Calculated properties

DFT (r2SCAN) predicts that K2PdC2 (space group P-3m1, #164) (-1.5% (10-10) biaxial strain) (remark: doubtful) has a conduction-band effective mass of 0.36 mₑ.
DFT-PBE predicts that GeTiO3 (space group Amm2, #38) (remark: doubtful) has a conduction-band effective mass of 1.60 mₑ.
DFT-PBEsol predicts that ScAlO3 (space group C2/m, #12) (at the lattice parameters of ScGaO3) has a conduction-band effective mass of 1.39 mₑ.
PBE+D3(BJ) predicts that ordered In1.5Ga0.5O3 (space group R3, #146) has a conduction-band effective mass of 0.15 mₑ.
DFT-PBEsol gives TiO2 (space group P3_221, #154) (-1.2% (11-20) biaxial strain) (remark: doubtful) a conduction-band effective mass of 1.26 mₑ. In experiments on unstrained TiO2 (anatase, I41/amd), the electron mass is 1 m_e (smallest effective mass, slightly oxygen-deficient).
GLLB-SC predicts that Ge2As2Te5 (space group P-3m1, #164) (uniaxial strain ε = +3% along [11-20]) has a conduction-band effective mass of 0.11 mₑ.
DFT (r2SCAN) predicts that Mg2WGeO6 (space group R3, #146) has a conduction-band effective mass of 4.29 mₑ.
r2SCAN+D3(BJ) gives ordered InSe0.75S0.25 (space group R3m, #160) (-2.4% (0001) biaxial strain) a conduction-band effective mass of 0.13 mₑ.
GFN1-xTB (tight binding) predicts that ordered Sn0.1Si0.4Ge0.5 (space group Imm2, #44) (remark: doubtful: the gap is so narrow that the bands may be inverted) has a conduction-band effective mass of 0.32 mₑ.
DFT-PBEsol gives a two-dimensional crystal of InS (uniaxially strained in-plane by +3.2%, normal to a shortest lattice vector, remaining dimensions unchanged) a conduction-band effective mass of 0.22 mₑ.
DFT (LDA) predicts that ZrSi4GeN8 (space group I-4, #82) (+1.6% (001) biaxial strain) has a conduction-band effective mass of 0.54 mₑ.
DFT-PBEsol gives a two-dimensional crystal of CdSn3O4 (uniaxial strain εyy = +2%, y in-plane and ⊥ shortest lattice vector) (remark: doubtful) a conduction-band effective mass of 2.29 mₑ.
GLLB-SC predicts that AlPO4 (space group I-4, #82) ((001) biaxial strain, ε∥ = -2.25%, ε⊥ = 0) has a conduction-band effective mass of 0.59 mₑ.
DFT-PBE gives 8H-SiC (space group P63mc) (+1.5% biaxial strain in the (0001) plane, other dimensions held) a conduction-band effective mass of 0.39 mₑ. Experiment gives unstrained SiC (alpha, wurtzite, P63mc) an electron mass of 0.6 m_e (300 K).
DFT-PBE gives GeBi3SbSe7 (space group P3m1) (remark: doubtful: the gap is so narrow that the bands may be inverted) a conduction-band effective mass of 0.13 mₑ.
DFT-PBE predicts that eitelite Na2MgC2O6 (under 7.5 GPa pressure) has a conduction-band effective mass of 1.27 mₑ.
WC predicts that LiScSe2 (space group Pna2_1, #33) (at the lattice parameters of LiInSe2) has a conduction-band effective mass of 2.85 mₑ.
DFT (LDA) gives Cu4In3ScO8 (space group P2/m, #10) a conduction-band effective mass of 0.49 mₑ.
DFT-PBEsol gives MgGeO3 (space group Cm, #8) (uniaxial strain ε = +0.5% along [100]) (remark: doubtful: the gap is so narrow that the bands may be inverted) a conduction-band effective mass of 0.23 mₑ.
LAK predicts that a two-dimensional crystal of B2PN (uniaxially strained by +1.6% along a shortest lattice vector, transverse dimensions unchanged) (remark: doubtful: the differences between the cells may be largely numerical noise or rounding) has a conduction-band effective mass of 0.59 mₑ.
DFT-PBEsol gives ScZnInO4 (space group R3m) a conduction-band effective mass of 0.26 mₑ.
DFT (r2SCAN) gives HfSn2GeO8 (space group Cmm2, #35) (uniaxial strain ε = +1.5% along [100]) a conduction-band effective mass of 0.30 mₑ.
DFT-PBE gives BiSc3N4 (space group C2/m, #12) a conduction-band effective mass of 0.52 mₑ.
DFT-PBEsol gives YAlInN3 (space group P3m1, #156) a conduction-band effective mass of 0.43 mₑ.